{"compound": "Si2CN4", "space_group": "Aea2", "system": "substitutional gadolinium impurity at the carbon site", "method": "r2SCAN with HSE06 band edges", "remark": "a charge may not be stable; the host's gap may be too narrow; this method missed its lab check; 4f levels left out", "double donor level (+2/+1) above Ev [eV]": 1.66, "double donor level (+2/+1) below Ec [eV]": 4.11, "donor level (+1/0) above Ev [eV]": 1.78, "donor level (+1/0) below Ec [eV]": 3.99}
{"compound": "amorphous GaZnO_x (Ga/Zn = 2/1)", "system": "O atom (bonded to 2 Ga and 1 Zn; 3.08 Å from the defect) at interstitial H (charge +1; as a hydroxyl; nearest metals Ga at 2.5 Å, Zn at 2.6 Å, Ga at 3.2 Å, Zn at 3.3 Å and Ga at 3.3 Å)", "method": "r²SCAN", "remark": "such values missed their lab check; a learned potential made the glass; includes a lasting rearrangement of the glass", "¹⁷O quadrupole coupling constant (C_Q) [MHz]": 5.94, "ηQ": 0.42}
{"compound": "reaction MoO2(acac)2* → MoO(acac)2* + O* on Mo(110) precovered with 9.1 O per nm²", "system": "1.75 nm² cell, acac: acetylacetonate", "method": "harmonic transition-state theory on RPBE//rev-vdW-DF2", "remark": "the saddle is mainly another motion than the bond's breaking; may be too fast, as any rise to the separated fragments isn't counted", "200 °C forward rate constant, log10(k/s⁻¹)": 6.4, "300 °C forward rate constant, log10(k/s⁻¹)": 7.5, "400 °C forward rate constant, log10(k/s⁻¹)": 8.4, "log10 of the reactive sticking coefficient at 300 °C, neglecting site blocking by the layer": -3.8}
{"compound": "Rh(CH2CHCH2)(CO)2 + SiH2Cl2 → Rh(CH2CHCH2)(SiH2Cl)Cl(CO)2 (gas phase, oxidative addition)", "method": "ωB97X-D3(BJ)", "remark": "the path may end in a higher isomer of the product", "zero-point energy correction to the reaction enthalpy [kJ/mol]": 7.0}
{"compound": "free-standing TiO2 in the rutile structure (P42/mnm, (110) slab, thickness = 6 cation layers)", "system": "2×1 cell, bare, doped with 1 La for Ti and 1 interstitial H per 38 Å² cell, dopants in the second cation layer", "method": "r2SCAN+rVV10", "remark": "not checked against measurements; the k-mesh can miss a band edge", "ionization energy of the surface near the dopants [eV]": 8.04, "ionization energy at the surface far from the dopants [eV]": 7.56, "EEA at the dopant-side face [eV]": 5.73, "electron affinity (E_vac − EC), far face [eV]": 5.26, "calculated energy gap (counting any surface states) [eV]": 2.31}
{"compound": "formation of SiH3(OH) and SiF(OH)2(CF3) from HF and Si(OH)2(CF3)(OSiH3) in aqueous solution", "system": "undissociated molecules at 1 mol/L in pure water, no explicit solvent", "method": "ωB97M-V/SMD//B3LYP-D4", "remark": "checked against only a few measurements; the continuum hydrates HF too weakly", "G(products) − G(reactants) at 25 °C [kJ/mol]": -20.2, "change in electronic energy on reaction [kJ/mol]": -14.7}
{"compound": "In2O3 (amorphous)", "system": "reaction In-O + H2S → In-SH + H-O of one molecule with one In-O bond, at one 2.1 Å bond picked as typical, with the attacked In bonded to 5 O, and the leaving O to 4 In at angles of 99°, 106° and 126° to the bond", "method": "rev-vdW-DF2 on r2SCAN+rVV10 geometries", "remark": "the same calculation in r2SCAN+rVV10 missed its lab check on reaction energies; a learned potential made the glass; other bonds change too; the search is unsure in glasses with a metal; includes a lasting rearrangement of the glass", "product-state energy with the free molecule plus empty glass as the zero of energy (negative = more stable) [eV]": 3.00}
{"compound": "C on Si's site with added H near the interface of nitrided SiO2 on the polar faces of 4H-SiC", "system": "0.7 Å into the 4H-SiC from interface 1, the Si face, (0001), of 4H-SiC against nitrided SiO2", "method": "HSE", "remark": "one site in one model; the passivant doesn't stay bonded at the defect", "net spin moment, q = 0 [μ_B]": 1, "highest Hirshfeld atomic spin density, on C, q = 0 [μ_B]": 0.49}
{"compound": "zinc-blende CdTe", "space_group": "F-43m", "system": "I on Te's site", "method": "HSE06 + a hydrogenic model with r2SCAN's band mass", "remark": "spin-orbit coupling matters here, and is left out; this method missed its lab check", "donor level (+1/0) above Ev [eV]": 1.56, "donor level (+1/0) below Ec [eV]": 0.01, "experiment": "CdTe (F-43m): defect level below the conduction band = 0.0148 eV (for I, donor, Te site, Hall effect), defect level below the conduction band = 0.014 eV (for I, donor, Te site, photoluminescence)"}
{"compound": "hydroxylated wurtzite ZnO(0001), with 5.6 bridging OH per nm²", "system": "ordered monolayer of the silanetriol C10H7F17O3Si (O-H* + R-Si(OH)3 → O-Si(OH)2R* + H2O, R = 1H,1H,2H,2H-perfluorodecyl), 2.77 molecules per nm², 1 per cell", "method": "BEEF-vdW on rev-vdW-DF2 geometries", "remark": "this kind of calculation missed its lab check; the polar slab has an unscreened field; such changes were mostly too negative; the silanes aren't cross-linked; protons moved, so the layer isn't quite the equation's product; includes a rearrangement of the surface", "Φ_coated − Φ_uncoated (step in E_vac at zero band bending) [eV]": 3.29}
{"compound": "zinc-blende GaAs", "space_group": "F-43m", "system": "interstitial Ti, charge +1, spin 3/2, about Td symmetry, nucleus: Ti with 4 Ga at 2.63 Å and 6 As at 2.85 Å, part of the defect and with the most spin", "method": "r2SCAN on HSE06 geometries", "remark": "transition-metal guests' couplings missed their lab check; the orbital term is left out, and may be large; in a test radical the isotropic part was over 25% off the all-electron value", "dipolar hyperfine constant T for ⁴⁷Ti (A∥ = a_iso + 2T) [MHz]": 0.00}
{"compound": "gas-phase insertion reaction of SiHCl with AlF3 giving Al(SiHClF)F2", "method": "CCSD(T)//ωB97X-D3(BJ)", "reaction enthalpy ΔHr (298 K) [kJ/mol]": -140.8}